* alpha-Bi₂Te₃, point defect Alᵢ, optimal growth conditions for doping, Al at -0.74 eV on a chemical-potential scale where the pure element is 0: r2SCAN+rVV10 with HSE06 band edges + a hydrogenic model with r2SCAN's band mass (remark: a lower state may be missing; not checked against measurements) E_form at the VBM (q = 0) 1.42 eV
* homoepitaxial Cu adatom on Cu(111) under 1.5% biaxial tensile strain: DFT (PBEsol) (remark: not checked against measurements) hopping barrier along the easiest diffusion direction 0.064 eV
* hydrogenated amorphous carbon with 36 atomic percent hydrogen (simulated as C₉₆H₅₄), one Kr atom, at rest in the lowest-energy site of one cell, centered 2.38 Å from the nearest atom of the pristine glass, shortest contact Kr–H 2.60 Å: r2SCAN+rVV10 (remark: the glass is a bond-switching model) highest harmonic vibrational wavenumber of the guest in the rigid glass 120 1/cm, harmonic wavenumber ν̃ of the 2nd highest guest mode in a rigid glass matrix 90 1/cm, 3rd highest harmonic normal-mode frequency of the gas species with the glass network fixed 40 1/cm
* C dangling bond (backed by three Si, a C adatom over a second-layer C) near the interface of nitrided SiO2 on the polar faces of 4H-SiC, 0.5 Å into the amorphous SiO2 from interface 1, the Si face, (0001), of 4H-SiC against nitrided SiO2, total charge 0, reaction: C• + H2 → C-H + H: r2SCAN + transition-state theory with a kT/h prefactor (remark: one path at one site in one model; the same calculation in HSE06 missed its lab check) log10 k_f (k_f in s⁻¹, ZPE-corrected) at 125 °C 9.5, log10 k_f (k_f in s⁻¹, ZPE-corrected) at 400 °C 11.1, base-10 logarithm of the reverse rate constant (s⁻¹) including zero-point energy at 125 °C 10.0, base-10 logarithm of the reverse rate constant (s⁻¹) including zero-point energy at 400 °C 11.4
* amorphous oxide of In and Zn in the atomic ratio 1:1, In atom (neighbours O at 2.08, 2.15, 2.16 and 2.19 Å; H at 1.85 Å; nearest metal Zn at 2.97 Å; 1.85 Å from the defect) at an O vacancy holding two H (charge +2; as one H on metal and a hydroxyl; the missing O was bonded to 2 In and 1 Zn; nearest metals Zn at 1.9 Å, In at 2.0 Å, In at 2.3 Å, In at 3.2 Å and In at 3.4 Å): HSE06 on r2SCAN geometries (remark: such values missed their lab check, which had only other elements; a learned potential made the glass) ¹¹⁵In quadrupolar coupling constant C_Q 110 MHz, asymmetry parameter of the nuclear quadrupole interaction 0.35
* one niobium atom on an unsupported 1H-phase TaS₂ monolayer with one sulfur vacancy on the upper side, landing site when arriving from above: rev-vdW-DF2 (remark: the same calculation in r2SCAN+rVV10 missed its lab check) atom height above the monolayer mid-plane 2.04 Å
* gaseous cyclo[C(CH3)CH2CH2CH2CH]: PBE0-D3(BJ) μ_D 0.27 D, energy of the highest occupied molecular orbital (HOMO) -6.52 eV, calculated HOMO-LUMO gap 6.39 eV, zero-point energy (ZPE) 380.3 kJ mol⁻¹, S°(298 K) 327 J/(mol K)
* unpassivated clean GaAs(110) surface, reaction AsH3(g) → AsH2* + H* (dissociative adsorption; AsH2 goes to the Ga atom and H to the As atom) at two top atoms that surface each other across a trough (bare Ga and bare As), 1.35 nm² slab cell: RPBE//r2SCAN+rVV10 (remark: not checked against measurements) reactant adsorption energy (negative if bound) -0.03 eV, product energy referenced to the separated reactants 0.17 eV
* amorphous In-Ga-Zn-O (In:Ga:Zn = 1:1:4), In atom (bonded to 5 O; to 6 O without the defect; 3.83 Å from the defect) at an O vacancy holding two H (charge 0; as two H on metals; the missing O was bonded to 1 Ga and 2 Zn; nearest metals Zn at 1.8 Å, Zn at 1.9 Å, Ga at 2.4 Å, Zn at 3.3 Å and Ga at 3.3 Å): r2SCAN meta-GGA (remark: such values missed their lab check, which had only other elements; a learned potential made the glass; the sign means little, as η is near 1) ¹¹⁵In quadrupolar coupling constant C_Q 227 MHz, asymmetry parameter of the nuclear quadrupole interaction 0.97
* interstitial-type H defect near the boundary of non-crystalline HfO₂ on non-crystalline Al₂O₃, on the a-Al₂O₃ side, 0.8 Å from interface 2, bonds: 1 O at charge +1, 2 Hf at charge -1: HISS (remark: one site in one model; not converged with the cell's size; its depth differs with its charge; the same calculation in HSE06 missed its lab check) (+1/-1) charge transition level above the a-HfO₂ VBM 3.88 eV
* an isolated pair of neutral S and Sc atoms, lowest electronic state found, spin-unrestricted: scalar-relativistic r2SCAN ⟨S²⟩ at 0.45 Å 0.76, ⟨S²⟩ at 0.5 Å 0.84, ⟨S²⟩ at 0.6 Å 3.76, ⟨S²⟩ at 0.7 Å 8.76, ⟨S²⟩ at 0.8 Å 3.76, ⟨S²⟩ at 0.9 Å 3.75
* gas-phase abstraction Ru(cymene)(chd) + OH → Ru(cyclo[C(C(CH3)2)CHCHC(CH3)CHCH])(chd) + H2O, chd: 1,3-cyclohexadiene, cymene: p-cymene: PW6B95-D3(BJ)//ωB97X-D3(BJ) (remark: the same calculation in ωB97M-V missed its lab check on activation energies) ΔH‡(298 K) relative to separated reactants on the doublet surface -50.8 kJ mol⁻¹
* gas-phase dissociation GaMe3(NCMe) → GaMe2(NCMe) + CH3, NCMe: acetonitrile: PBE0-D3(BJ)//ωB97X-D3(BJ) (remark: not checked against measurements) bond cleavage energy at 0 K 3.18 eV
* BF₃ on O-precovered W(110) (half monolayer, threefold hollows, 2×1 periodicity), molecularly adsorbed at 0.88 per nm²: r2SCAN+rVV10 length of the shortest adsorbate-to-surface F-W bond 2.21 Å, length of the shortest adsorbate-to-surface B-O bond 1.54 Å, largest adsorption-induced change in B-F bond length 0.184 Å
* TiBr₂/TiSi(210) (Si termination, lattice parameters b < c < a): optB88-vdW//rev-vdW-DF2 (remark: the same calculation in rev-vdW-DF2 missed its lab check) E_form (ref. Ti(s), HBr(g), H₂(g)) -4.22 eV
* reaction Ti(N(CH3)2)Cl* → Ti(N(CH3)2)* + Cl* on Si-terminated C49-TiSi2(021) (axes a < c < b): RPBE//rev-vdW-DF2 (remark: this method puts whole depositions too far uphill) energy of reaction with all species adsorbed separately -0.03 eV